* orthorhombic N$_3$Sc$_2$Y [No. 71], -0.5% uniaxial strain along [100]: DFT-PBEsol cell volume per atom 12.2 Å3/atom
* CInZr$_2$ MAX phase [No. 194]: DFT (r2SCAN) cell volume per atom 18.4 Å3/atom